| Formula | Case | Method | Remark | Result |
|---|---|---|---|---|
| a free-standing (100) film of 6 cation layers cut from polar orthorhombic (Pca21) HfO2 | polar axis c, 1×2 cell, bare, doped with 2 Al for Hf and 1 O vacancy per 51 Å² cell, dopants in the middle layers | r2SCAN on r2SCAN+rVV10 geometries | not checked against measurements; the doped film is only metastable | reaction energy for Al doping from corundum with monoclinic HfO₂ as the by-product 1.136 eV per Al; magnitude of the change in the vacuum-level step ΔE_vac due to doping 0.34 eV |
| substrate-free ZrO₂ film with a thickness of 6 cation layers, cut parallel to the (100) plane of the polar Pca21 crystal | Al-doped in the second cation plane, 2 Zr replaced and 1 O removed per 1×2 cell of 51 Å², no adsorbates, polar axis c | r2SCAN on r2SCAN+rVV10 geometries | not checked against measurements; the doped film is only metastable | reaction energy for Al doping from corundum with monoclinic ZrO₂ as the by-product 0.762 eV per Al; change in the vacuum level difference across the slab relative to the undoped slab (surface closer to the dopants minus surface farther away) -0.12 eV |